HSE06 ΔSCF on r²SCAN+rVV10 geometries gives a C atom (in C6H16HfN2; bonded to 3 H and N; one of 2 alike) of the adsorbed product of the step O-Hf(NEtMe)3* + H → O-Hf(NEtMe)2* + HNEtMe (earlier: Hf(NEtMe)4 binds at O-H and loses NEtMe as HNEtMe) on α-cristobalite SiO2(101) with 4.9 single silanols per nm² (coverage 0.61 per nm²) (remark: not checked against measurements; the product may have lower forms) a core-level C 1s binding-energy shift (relative to C bonded to 3 H and N in gaseous Hf(NEtMe)4, a mean over 4 such atoms) of 0.08 eV.
r²SCAN + T-matrix gives the point defect La<sub>Ge</sub> in zinc-blende GeSi (ordered approximant, charge state q = -1, La off-centering with interstitial–vacancy pair character) (remark: not checked against measurements; the real, disordered material conducts heat much less well; rough, as an atom is too loosely held to be harmonic) a lowest resonant phonon-scattering frequency (sharp or broad, from the scattering phase shifts) of 0.94 THz.
rev-vdW-DF2 predicts that Al/Ru-terminated RuAl(110) with adsorbed CH<sub>3</sub>C(CH)CH<sub>3</sub> has a shortest bond from adsorbate C to surface Ru of 2.09 Å, a shortest bond from adsorbate C to surface Al of 2.20 Å and a longest C-C bond length within the adsorbate of 1.52 Å.
LAK on r²SCAN geometries gives a Zn atom (bonded to 3 O and 1 H; to 5 O without the defect; 1.80 Å from the defect) at two interstitial H from a split H2 (charge 0; as one H on metal and a hydroxyl; the metals nearest to either H are Zn at 1.7 Å, Zn at 1.8 Å, Ga at 2.3 Å, Zn at 2.5 Å and In at 2.7 Å) in non-crystalline In–Ga–Zn oxide with [In]:[Ga]:[Zn] = 1:3:6 (remark: such values missed their lab check; a learned potential made the glass; the sign means little, as η is near 1) a quadrupole coupling C_Q of ⁶⁷Zn of -26.2 MHz.
PW6B95-D3(BJ)//ωB97X-D3(BJ) (ωB97X-V for some structures) gives the gas-phase ligand exchange WH(O)Cl3 + AlH3 → WH2(O)Cl2 + AlH2Cl (remark: not checked against measurements) an activation enthalpy at 298 K (from separated reactants, singlet path) of -13.7 kJ/mol.
r²SCAN+rVV10//rev-vdW-DF2 predicts that chd adsorbed on Mo(110) precovered with 2.3 (Cp) per nm² (1.75 nm² cell, chd: 1,3-cyclohexadiene) (remark: the same calculation in rev-vdW-DF2 missed its lab check on clean surfaces; the clean surface's cell may differ in width) has a change in adsorption energy from the clean surface (positive if weaker) of 0.56 eV.
r²SCAN gives a Ga atom (bonded to 4 O; 3.54 Å from the defect) at interstitial H (charge +1; as a hydroxyl; nearest metals Ga at 2.4 Å, Zn at 2.6 Å, Ga at 2.7 Å, Zn at 2.9 Å and Ga at 3.1 Å) in amorphous Ga-Zn-O with Ga:Zn = 1:1 (remark: such values missed their lab check; a learned potential made the glass) a quadrupole coupling C_Q of ⁷¹Ga of 23.7 MHz and a field-gradient asymmetry η of 0.53.
PBEsol ΔSCF on r²SCAN geometries predicts that Ba on Hf's site next to S on O's site in monoclinic HfO2 (P21/c) (charge 0, on the O site with 3 Hf at 2.04 to 2.14 Å, atom: Ba with 6 O at 2.34 to 2.64 Å and 1 S at 2.74 Å, part of the defect) (remark: such values missed their lab check, which had only other elements) has a core-level Ba 3d binding-energy shift (relative to Ba on Hf's site at charge -2) of 0.99 eV.
r²SCAN+rVV10//rev-vdW-DF2 gives the reaction SiH3Cl* → SiH2Cl* + H* on Si-terminated PtSi(011) (axes b < a < c) precovered with 4.4 PF3 per nm² (1.58 nm² cell) (remark: the same calculation in rev-vdW-DF2 missed its lab check on clean surfaces' barriers; the layer has a lower arrangement that the search missed; counts from the reactant's rearranged layer; the search may have missed a lower arrangement of the layer; any barrier to entering the layer is left out; the top lies below the separated reactants or products) an energy of the transition state relative to the gas-phase reactant of -0.32 eV.
RPBE//rev-vdW-DF2 gives CH<sub>3</sub>CH<sub>2</sub>OH(ads) → CH<sub>3</sub>CHOH(ads) + H(ads) on Ir(111) with 1.9 nm⁻² of preadsorbed hexafluoroacetylacetonate (1.61 nm² cell, hfac: hexafluoroacetylacetonate) (remark: the barrier may be too high, as the path starts above the reactants' lowest state; the reactant is unbound in this method, so this means little) an activation barrier from the adsorbed reactant of 0.75 eV.
GGA-PBEsol gives Cr substituting for Ta at a ⟨100⟩ edge dislocation in tantalum metal (Ta) (Im-3m) (slip vector ⟨100⟩ on (011), line sense along ⟨011⟩, one defect per 9.3 Å of dislocation length) (remark: the same calculation in r2SCAN missed its lab check) a binding energy to the dislocation (positive if they attract) of 1.28 eV.
HSE06 on r²SCAN+rVV10 geometries predicts that Ce impurity replacing Hf at the 180° DW on (100) in the polar o-phase (Pca2_1) of HfO<sub>2</sub> (tetragonal mode flipped across the wall, polar layers aligned, charge state 0, fractional position (0, 0, 0) in the non-polar parent cell, 1 defect per 51 Å² of wall) (remark: not checked against measurements) has a binding energy to the wall (positive if they attract) of 0.265 eV and a size of its energy difference between the two domains of 0.003 eV.
harmonic transition-state theory on rev-vdW-DF2 gives the reaction Si<sub>3</sub>H<sub>8</sub>* → SiH<sub>3</sub>SiH<sub>2</sub>SiH<sub>2</sub>* + H* on Si-terminated tetragonal MoSi<sub>2</sub>(112) precovered with 4.0 N(CH<sub>3</sub>)<sub>2</sub> per nm² (slab cell with a surface area of 1.24 nm²) (remark: this method missed its lab check on clean surfaces' barriers) a log10 of the forward rate constant in s⁻¹ (200 °C) of 3.9, a log10 of the forward rate constant in s⁻¹ (300 °C) of 5.3, a log10 of the forward rate constant in s⁻¹ (400 °C) of 6.3, a log10 of the backward rate constant in s⁻¹ (300 °C, per site at unit coverages) of 2.5 and a log10 of the reaction probability per collision from the gas (300 °C, if the layer doesn't block it) of -8.0.
r²SCAN+rVV10 predicts that the reaction BCl3(g) → BCl2* + Cl* (dissociative adsorption) at the two atoms of one dimer (bare Ge and bare Ge) on otherwise H-saturated Ge(001)(2×1) (in-plane supercell area 2.56 nm²) has a length of the new B-Ge bond in the product of 2.05 Å and a length of the new Cl-Ge bond in the product of 2.19 Å.
harmonic transition-state theory on optB88-vdW//rev-vdW-DF2 gives the reaction SiH3Cl* → SiH3* + Cl* on Si-terminated CoSi2(111) precovered with 3.4 (EtCp) per nm² (1.49 nm² cell) (remark: the same calculation in rev-vdW-DF2 missed its lab check on clean surfaces' barriers; the layer rearranges into a lower form than its reference; the surface itself rearranges; the layer has a lower arrangement that the search missed; no saddle, and the path may rise further) a log10 of the backward rate constant in s⁻¹ (300 °C, per site at unit coverages) of -8.5.
HISS gives an O vacancy with added H near the interface of SiO<sub>2</sub> on the polar faces of GaN (interface 1, GaN (0001) (Ga face)/amorphous SiO<sub>2</sub>, d = 1.2 Å into the SiO<sub>2</sub>) (remark: one site in one model; a metastable level in HSE06; includes a wider rearrangement of the stack; the same calculation in HSE06 missed its lab check) a transition level above valence band of GaN (+1/0) of 3.76 eV and a transition level above valence band of GaN (0/-1) of 3.18 eV.
r²SCAN gives an O atom (bonded to 3 Ga; 2.65 Å from the defect) at an O vacancy holding one H (charge +1; as H on metal; the missing O was bonded to 3 Ga; nearest metals Ga at 1.9 Å, Ga at 2.0 Å, Ga at 2.4 Å, Ga at 2.8 Å and Ga at 3.6 Å) in Ga<sub>2</sub>O<sub>3</sub> in the amorphous phase (remark: not checked against measurements; a learned potential made the glass; without the cell's charged background, about 0.2 eV higher per unit of positive charge; with the core hole its sign may differ) an initial-state O 1s binding-energy shift (relative to its element's mean in the defect-free film) of 0.31 eV and an initial-state O 1s binding-energy shift (relative to the same atom without the defect) of 0.32 eV.
r²SCAN on HSE06 geometries predicts that the point defect Rh<sub>Si</sub> in beta-silicon nitride (charge -1, spin 1, about C1 symmetry, nucleus: N with 2 Si at 1.67 to 1.68 Å and 1 Rh at 1.91 Å, 1.91 Å from the atom with the most spin) has a quadrupole coupling eQVzz/h of ¹⁴N of -1.73 MHz and a net spin on the atom (in its Voronoi cell) of 0.193 electrons.
RPBE//rev-vdW-DF2 predicts that hexafluoroacetylacetonate (hfac*) + O* → CF<sub>3</sub>C(O)CC(CF<sub>3</sub>)O* + OH* on Rh(100) (hfac: hexafluoroacetylacetonate) (remark: not checked against measurements) has a reaction energy (each species adsorbed separately) of -0.30 eV.
scalar-relativistic r²SCAN predicts that an isolated pair of neutral La and Re atoms (lowest electronic state found, relative to the separate atoms) (remark: not checked against measurements; r2SCAN's free La atom has a configuration that isn't the lowest in CCSD(T); lacks spin-orbit coupling, which matters here) has an interaction energy (1.1 Å apart) of 191.6 eV, an interaction energy (1.2 Å apart) of 117.8 eV, an interaction energy (1.3 Å apart) of 71.67 eV, an interaction energy (1.4 Å apart) of 42.64 eV, an interaction energy (1.5 Å apart) of 24.28 eV and an interaction energy (1.6 Å apart) of 12.74 eV.
collision-limit rate theory on ωB97M-V//ωB97X-D3(BJ) gives the protolytic elimination of HCl from TiH<sub>3</sub>Cl + H<sub>2</sub> to form TiH<sub>4</sub> in the gas phase (remark: this method missed its lab check on rates; no saddle was found, and the real rate may be far lower) a log10 of an upper bound on the rate constant in cm³ molecule⁻¹ s⁻¹ (100 °C, high-pressure limit) of -36.5, a log10 of an upper bound on the rate constant in cm³ molecule⁻¹ s⁻¹ (200 °C, high-pressure limit) of -30.6, a log10 of an upper bound on the rate constant in cm³ molecule⁻¹ s⁻¹ (300 °C, high-pressure limit) of -26.8 and a log10 of an upper bound on the rate constant in cm³ molecule⁻¹ s⁻¹ (400 °C, high-pressure limit) of -24.1.
r²SCAN+rVV10 with HSE06 band edges gives the point defect Ni<sub>Mg</sub> in Mg<sub>3</sub>CdTe<sub>4</sub> (magnesium cadmium telluride) (P-43m) (atomically ordered alloy, growth limit most favourable to defect formation, nickel and magnesium chemical potentials of -0.01 and -1.65 eV, respectively, measured from the elements) (remark: not checked against measurements) a formation energy with Fermi level at valence band top (charge +2) of 0.95 eV, a formation energy with Fermi level at valence band top (charge +1) of 0.55 eV, a formation energy with Fermi level at valence band top (charge 0) of 0.94 eV, a formation energy with Fermi level at valence band top (charge -1) of 2.78 eV, a formation energy with Fermi level at valence band top (charge -2) of 5.93 eV and a formation energy with Fermi level in mid gap of 0.94 eV.
r²SCAN+rVV10 gives an O atom (in C2H3O2; bonded to C; accepting 2 H bonds from O) of reacted acetic acid (split into C2H3O2 (on Zr) and H (on O)) on (001)-oriented monoclinic ZrO<sub>2</sub> after surface hydroxylation (7.5 × 10¹⁴ OH/cm² in bridging sites) (θ = 0.93 nm⁻²) (remark: other products may be lower) a bond length O-C of 1.25 Å, a shortest hydrogen-bond length from H to its acceptor (accepted from O) of 1.59 Å and a height above the adsorbate-free surface's top heavy atom of 2.0 Å.
r²SCAN-D4//ωB97X-D3(BJ) gives the gas-phase protolysis RuCp2 + CH3C(O)OH → Ru(CH3C(O)O)Cp + CpH (remark: the same calculation in ωB97M-V missed its lab check on activation energies; the saddle lies below the separated products) an activation enthalpy at 298 K (from separated reactants, singlet path) of 177.0 kJ/mol.
rev-vdW-DF2 predicts that the band of the O-H stretch of weakly hydrogen-bonded OH bonded to Ga and In (one mode per cell) at the reacting site before the step O-H* + O-Si(SiCl3)Cl2* → (O)2Si(SiCl3)Cl* + HCl (earlier: Si2Cl6 binds at O-H and loses Cl as HCl; SiCl3 = trichlorosilyl) on a-InGaZnO<sub>4</sub> surface at a coverage of 6.9 OH/nm² (1.2 nm² per periodic cell) (remark: one small patch, and a learned potential made the glass) has a mean length of the stretching bonds of 0.978 Å.
RPBE//r²SCAN+rVV10 gives the reaction PH3(g) → PH2* + H* (dissociative adsorption; PH2 goes to the Ga atom and H to the As atom) at two bonded surface atoms (bare Ga and bare As) on clean GaAs(111)A-(2×2) surface (in-plane supercell area 1.66 nm²) (remark: r2SCAN+rVV10 missed its lab check on barriers) an activation barrier (from the adsorbed state) of 1.24 eV, a transition-state energy (relative to the separated reactants) of 1.20 eV and a reverse barrier of 1.00 eV.
HSE06 + one-dimensional multiphonon theory gives Ni on Si's site in Si2N2O (Cmc21) (net spin 5 μB at charge +1 and 4 μB at charge 0) (remark: the spin is unsure; near or past the s-wave limit, so it only shows fast capture; such values missed their lab check badly, and real capture can be far faster) a direct multiphonon capture cross-section at 300 K (hole capture at charge 0) of 1.3e-14 cm², a direct multiphonon capture cross-section at 150 K (hole capture at charge 0) of 1.9e-14 cm², a direct multiphonon capture cross-section at 450 K (hole capture at charge 0) of 1e-14 cm², a direct multiphonon capture coefficient at 300 K (hole capture at charge 0) of 9.9e-08 cm³/s and an activation energy of the capture cross-section near 300 K (hole capture at charge 0) of -0.02 eV.
a collision-limit estimate on ωB97M-V//PBE0-D3(BJ) gives the gas-phase reaction WOF4(NCMe) → WOF4 + MeCN (NCMe: acetonitrile) (remark: not checked against measurements) a log10 of an upper bound on the high-pressure rate constant in s⁻¹ (200 °C) of 9.1, a log10 of an upper bound on the high-pressure rate constant in s⁻¹ (300 °C) of 10.5 and a log10 of an upper bound on the high-pressure rate constant in s⁻¹ (400 °C) of 11.5.
harmonic transition-state theory on rev-vdW-DF2 gives the surface reaction Si<sub>2</sub>Cl<sub>6</sub>(ads) → 2 SiCl<sub>3</sub>(ads) on Si-terminated C54-TiSi<sub>2</sub>(111) with 3.7 CH<sub>3</sub>CH(CH<sub>3</sub>)O per nm² coadsorbed (slab cell with a surface area of 1.36 nm²) (remark: this method missed its lab check on clean surfaces' barriers; the barrier may be too high, as the path starts above the reactants' lowest state; the surface itself rearranges; the layer rearranges into a higher form than its reference, and a lower one may exist; only an estimate, as no saddle converged; may be too fast, as any rise to the separated fragments isn't counted) a log10 of the reaction probability per collision from the gas (300 °C, if the layer doesn't block it) of -15.8.
harmonic transition-state theory on r²SCAN+rVV10//rev-vdW-DF2 gives (CH<sub>3</sub>)<sub>3</sub>CNH<sub>2</sub>(a) → CH<sub>3</sub>C(CH<sub>2</sub>)(CH<sub>3</sub>)NH<sub>2</sub>(a) + H(a) on the Ru(0001) surface with a preadsorbed chlorine density of 5.9 atoms/nm² (slab cell with a surface area of 1.02 nm²) (remark: the same calculation in rev-vdW-DF2 missed its lab check on clean surfaces' barriers; any barrier to entering the layer is left out; may be too fast, as any rise to the separated fragments isn't counted) a log10 of the reaction probability per collision from the gas (300 °C, if the layer doesn't block it) of -0.5.
DD-r²SCAN gives a nearest-neighbor Hf<sub>Al</sub>–Zn<sub>Al</sub> pair in w-aluminum nitride (most stable geometry for each charge state) (remark: not checked against measurements) a lowest principal value of the elastic dipole (positive if it expands the crystal) (charge -1, Fermi level at the valence band top) of 9.2 eV, a middle principal value of the elastic dipole (positive if it expands the crystal) (charge -1, Fermi level at the valence band top) of 23.2 eV and a highest principal value of the elastic dipole (positive if it expands the crystal) (charge -1, Fermi level at the valence band top) of 23.5 eV.
rev-vdW-DF2 gives the reaction Ni(iPr-amd)* → Ni(CH3CH(CH3)NC(CH3)NC(CH3)CH3)* + H* on Al-terminated Ni2Al3(10-11) (iPr-amd: N,N'-diisopropylacetamidinate) (remark: this method missed its lab check; the barrier may be too low, as DFT didn't follow the whole path) an activation barrier from the adsorbed reactant of 1.61 eV.